Computed values

At the PBEsol+DMFT at 600 K with a fixed double counting, paramagnetic level, orthorhombic Co8GeSi2 (space group Immm) shows a paramagnetic DMFT band gap of 0.0 eV, a correlation-induced mass enhancement calculated with DMFT of 4.03, a linear specific-heat coefficient γ (DMFT, per f.u.) of 278.2 mJ/(mol K²), a largest DMFT instantaneous on-site magnetic moment (z component) of 1.80 μB and a maximum single-axis long-lived local moment of the paramagnetic phase from DMFT of 1.49 μB.
According to PBEsol+DMFT at 600 K with a fixed double counting, paramagnetic, orthorhombic HoMnSn2 intermetallic (space group Pbam) (remark: 4f levels left out; 4f moments left out) has a paramagnetic DMFT band gap of 0.0 eV, a largest DMFT instantaneous on-site magnetic moment (z component) of 3.56 μB and a maximum single-axis long-lived local moment of the paramagnetic phase from DMFT of 3.38 μB.
When CeRu4Sb12 (Im-3) is measured, the optical gap is 0.05 eV (filled skutterudite, zero gap from resistivity, optical). According to r2SCAN+DMFT at 600 K with a fixed double counting and no 4f levels on trivalent Ce, paramagnetic, filled skutterudite CeRu4Sb12 has a paramagnetic DMFT band gap of 0.0 eV, a DMFT instantaneous local magnetic moment of 1.378 μB and a correlation-induced mass enhancement calculated with DMFT of 1.04.
According to r2SCAN+DMFT at 600 K with a fixed double counting, paramagnetic, orthorhombic Fe3Ir13 intermetallic (space group Amm2) has a paramagnetic DMFT band gap of 0.0 eV, a largest DMFT instantaneous on-site magnetic moment (z component) of 2.20 μB and a maximum single-axis long-lived local moment of the paramagnetic phase from DMFT of 1.23 μB.
According to PBEsol+DMFT at 600 K with a fixed double counting, paramagnetic, tetragonal manganese boride Mn5B3 (space group I4/mcm) has a paramagnetic DMFT band gap of 0.0 eV, a correlation-induced mass enhancement calculated with DMFT of 2.67, a linear specific-heat coefficient γ (DMFT, per f.u.) of 75.7 mJ/(mol K²), a largest DMFT instantaneous on-site magnetic moment (z component) of 2.28 μB and a maximum single-axis long-lived local moment of the paramagnetic phase from DMFT of 1.20 μB.
At the PBEsol+DMFT at 600 K with a fixed double counting, paramagnetic level, orthorhombic iron cobalt germanide Fe5Co6Ge (space group Immm) shows a paramagnetic DMFT band gap of 0.0 eV, a largest DMFT instantaneous on-site magnetic moment (z component) of 2.73 μB and a maximum single-axis long-lived local moment of the paramagnetic phase from DMFT of 2.51 μB.
At the r2SCAN+DMFT at 600 K with a fixed double counting, paramagnetic level, orthorhombic hafnium titanium arsenide HfTiAs (space group Pnma) shows a paramagnetic DMFT band gap of 0.0 eV, a correlation-induced mass enhancement calculated with DMFT of 1.20, a linear specific-heat coefficient γ (DMFT, per f.u.) of 6.2 mJ/(mol K²), a largest DMFT instantaneous on-site magnetic moment (z component) of 1.61 μB and a maximum single-axis long-lived local moment of the paramagnetic phase from DMFT of 0.20 μB.
At the r2SCAN+DMFT at 600 K with a fixed double counting, paramagnetic level, orthorhombic calcium cobalt silicide CaCo3Si2 (space group Imma) shows a paramagnetic DMFT band gap of 0.0 eV, a correlation-induced mass enhancement calculated with DMFT of 1.33, a linear specific-heat coefficient γ (DMFT, per f.u.) of 10.3 mJ/(mol K²), a largest DMFT instantaneous on-site magnetic moment (z component) of 1.30 μB and a maximum single-axis long-lived local moment of the paramagnetic phase from DMFT of 0.18 μB.
At the PBEsol+DMFT at 600 K with a fixed double counting, paramagnetic level, orthorhombic manganese zinc nitride Mn2ZnN (space group Cmcm) shows a paramagnetic DMFT band gap of 0.0 eV, a largest DMFT instantaneous on-site magnetic moment (z component) of 3.54 μB and a DMFT persistent local moment of 3.28 μB.
According to r2SCAN+DMFT at 600 K with a fixed double counting, paramagnetic, hexagonal TiVGeC (space group P63mc) (double counting: fixed, bands: r2scan, kelvin: 600) has a paramagnetic DMFT band gap of 0.0 eV, a correlation-induced mass enhancement calculated with DMFT of 1.26, a linear specific-heat coefficient γ (DMFT, per f.u.) of 11.0 mJ/(mol K²), a maximum single-axis long-lived local moment of the paramagnetic phase from DMFT of 0.25 μB and a largest DMFT instantaneous on-site magnetic moment (z component) of 1.79 μB.
According to PBEsol+DMFT at 600 K with a fixed double counting, paramagnetic, Fe3O4 (space group Cmcm) (double counting: fixed, bands: pbesol, kelvin: 600) has a paramagnetic DMFT band gap of 0.0 eV, a maximum single-axis long-lived local moment of the paramagnetic phase from DMFT of 4.02 μB and a largest DMFT instantaneous on-site magnetic moment (z component) of 4.09 μB.
According to r2SCAN+DMFT at 600 K with a fixed double counting, paramagnetic, orthorhombic Mn5Ga intermetallic (space group Cmmm) has a paramagnetic DMFT band gap of 0.0 eV, a largest DMFT instantaneous on-site magnetic moment (z component) of 3.43 μB and a maximum single-axis long-lived local moment of the paramagnetic phase from DMFT of 3.10 μB.
According to r2SCAN+DMFT at 600 K with a fixed double counting, paramagnetic, HfNb2C2 (space group C2/c) has a paramagnetic DMFT band gap of 0.0 eV, a correlation-induced mass enhancement calculated with DMFT of 1.06, a linear specific-heat coefficient γ (DMFT, per f.u.) of 5.6 mJ/(mol K²) and a DMFT instantaneous local magnetic moment of 1.678 μB.
According to r2SCAN+DMFT at 600 K with a fixed double counting, paramagnetic, CaTb3Mn4O12 (space group Pm) (double counting: fixed, kelvin: 600) (remark: 4f levels left out; 4f moments left out) has a paramagnetic DMFT band gap of 0.0 eV, a maximum single-axis long-lived local moment of the paramagnetic phase from DMFT of 2.40 μB and a largest DMFT instantaneous on-site magnetic moment (z component) of 2.66 μB.
According to PBEsol+DMFT at 600 K with a fixed double counting, paramagnetic, TiTa5C6 (space group C2/m) has a paramagnetic DMFT band gap of 0.0 eV, a correlation-induced mass enhancement calculated with DMFT of 1.03, a linear specific-heat coefficient γ (DMFT, per f.u.) of 9.8 mJ/(mol K²), a DMFT instantaneous local magnetic moment of 1.517 μB and a DMFT persistent local moment of 0.05 μB.
According to PBEsol+DMFT at 600 K with a fixed double counting, paramagnetic, monoclinic cobalt nickel arsenide CoNiAs4 (space group P2/m) has a paramagnetic DMFT band gap of 0.0 eV, a correlation-induced mass enhancement calculated with DMFT of 1.12, a linear specific-heat coefficient γ (DMFT, per f.u.) of 3.9 mJ/(mol K²), a DMFT instantaneous local magnetic moment of 1.339 μB and a DMFT persistent local moment of 0.07 μB.